| Compound | Method | Valence offset (film less substrate) [eV] | Conduction offset (film less substrate) [eV] |
|---|---|---|---|
| film of HgCdTe2 (001) [P-4m2] [zincblende (100)] on La2O3 (0001) [P-3m1] | r²SCAN+rVV10 with HSE06 band edges | 1.76 | -3.08 |
| film of ZnS (110) [F-43m] on BaSrTi2O6 (100) [I4mm] [perovskite (110)] | r²SCAN+rVV10 with HSE06 band edges | 2.10 | 2.20 |
| film of Cu2CdSiS4 (110) [Pmn2_1] on ZnO (10-10) [P6_3mc] | r²SCAN+rVV10 with HSE06 band edges | 1.04 | 0.88 |
| film of InVO4 (010) [Cmcm] on CrI3 (0001) [R-3] | r²SCAN+rVV10 with HSE06 band edges | -3.52 | -0.35 |